Computed values

When Cs2MnI2Cl2 (space group C2/m) is calculated with hybrid DFT (HSE06), the theoretical least direct gap is 4.75 eV and the theoretical band gap with spin-orbit coupling is 4.42 eV. We ran hybrid DFT (HSE06) on monoclinic RbSb₃Se₅ (space group P2₁/c, monoclinic) and found that its theoretical least direct gap is 1.78 eV, its theoretical band gap with spin-orbit coupling is 1.68 eV and its theoretical least direct gap with spin-orbit coupling is 1.72 eV.